LC-ωPBE + transition-state theory with a kT/h prefactor run on an O vacancy near the interface of SiO2 on Si(110), 5.0 Å into the amorphous SiO2 from interface 1, total charge 0, reaction: Si-Si + a free H atom → Si• + H-Si, or a bridge of H (remark: one path at one site in one model; not checked against measurements) finished: common logarithm of the forward rate coefficient in s⁻¹, with zero-point correction, at 125 °C = -7.5, common logarithm of the forward rate coefficient in s⁻¹, with zero-point correction, at 400 °C = 1.1, log10 of the backward rate constant in s⁻¹, including ZPE correction, at 125 °C = -25.5, log10 of the backward rate constant in s⁻¹, including ZPE correction, at 400 °C = -9.6
r2SCAN+rVV10 + transition-state theory with a kT/h prefactor run on a Si dangling bond (backed by two Si and one Ge) near the interface of SiO2 on Si0.5Ge0.5(001) strained to Si, 0.8 Å into the Si0.5Ge0.5 from interface 2, total charge 0, reaction: Si• + HCl → Si-Cl + H (remark: one path at one site in one model; a route with other bond changes is lower; the released atom ends up bonded, not free; more than one step, with one saddle converged; not checked against measurements) finished: common logarithm of the forward rate coefficient in s⁻¹, with zero-point correction, at 125 °C = 9.1, common logarithm of the forward rate coefficient in s⁻¹, with zero-point correction, at 400 °C = 10.9, log10 of the backward rate constant in s⁻¹, including ZPE correction, at 125 °C = -3.4, log10 of the backward rate constant in s⁻¹, including ZPE correction, at 400 °C = 3.5
HISS + transition-state theory with a kT/h prefactor run on Ge dangling-bond defect of the Ge_2O≡Ge type near the interface of Al2O3 on Ge(001), 0.9 Å into the Ge from interface 1, the upper (001) face of Ge against Al2O3, total charge 0, reaction: Ge-H → bare Ge + H in a nearby bond (remark: one path at one site in one model; the bonds that change differ from those named; not checked against measurements) finished: common logarithm of the forward rate coefficient in s⁻¹, with zero-point correction, at 125 °C = -15.6, common logarithm of the forward rate coefficient in s⁻¹, with zero-point correction, at 400 °C = -3.7, log10 of the backward rate constant in s⁻¹, including ZPE correction, at 125 °C = -8.2, log10 of the backward rate constant in s⁻¹, including ZPE correction, at 400 °C = 0.7
HSE06 + transition-state theory with a kT/h prefactor run on unbroken Si-O bond near the HfSiO4-on-Si(001) interface, 0.1 Å into the Si from interface 1, the upper (001) face of Si against HfSiO4, total charge 0, reaction: Si-O + HF → Si-F + H-O (remark: one path at one site in one model; an end point may not be fully relaxed; more than one step, with one saddle converged; not checked against measurements) finished: common logarithm of the forward rate coefficient in s⁻¹, with zero-point correction, at 125 °C = -8.5, common logarithm of the forward rate coefficient in s⁻¹, with zero-point correction, at 400 °C = 0.5
HISS + transition-state theory with a kT/h prefactor run on an O vacancy near the interface of orthorhombic HfO2(100) on amorphous SiO2, 1.9 Å into the amorphous SiO2 from interface 1, total charge +1, reaction: Si-H-Si → Si-Si + H on a nearby anion (remark: one path at one site in one model; not checked against measurements) finished: common logarithm of the forward rate coefficient in s⁻¹, with zero-point correction, at 125 °C = -9.7, common logarithm of the forward rate coefficient in s⁻¹, with zero-point correction, at 400 °C = -0.2, log10 of the backward rate constant in s⁻¹, including ZPE correction, at 125 °C = -33.6, log10 of the backward rate constant in s⁻¹, including ZPE correction, at 400 °C = -14.4
r2SCAN + transition-state theory with a kT/h prefactor run on V_O near the SiO2/4H-SiC interface, polar (0001) and (000-1) faces, 3.1 Å into the amorphous SiO2 from interface 1, the Si face, (0001), of 4H-SiC against SiO2, total charge +1, reaction: Si-H-Si → Si-Si + H on a nearby anion (remark: one path at one site in one model; not checked against measurements) finished: common logarithm of the forward rate coefficient in s⁻¹, with zero-point correction, at 125 °C = -16.5, common logarithm of the forward rate coefficient in s⁻¹, with zero-point correction, at 400 °C = -4.3, log10 of the backward rate constant in s⁻¹, including ZPE correction, at 125 °C = -11.4, log10 of the backward rate constant in s⁻¹, including ZPE correction, at 400 °C = -1.2